Simulation summary

1. W2Mo2Ge3Si5 (Amm2): MACE-MPA-0 (machine-learned potential) lowest zone-center optical phonon frequency (negative if imaginary) 96.58 cm-1
2. CoCuMo$_2$ intermetallic (P4/mmm, tetragonal): GGA-PBEsol heat of formation 0.15 eV/atom